With HSE06, we obtain for PbTi2O5 in Ima2 a calculated least direct gap of 3.92 eV.